Simulation summary

RPBE gives F diffusion along the coincidence interface of Ir(111) with Si-terminated 3C-SiC(111) (matched at 4:3 surface cells, rotated by 30°, SiC strained by 1.9% and 1.9%) (remark: the same calculation in r2SCAN missed its lab check; an idealized interface) an Em of the substitutional F–Ir vacancy pair along [-101] of 2.92 eV, an Em of the substitutional F–Ir vacancy pair along [1-21] of 2.92 eV, a diffusion barrier of interstitial F along [-101] of 0.74 eV and a diffusion barrier of interstitial F along [1-21] of 0.74 eV.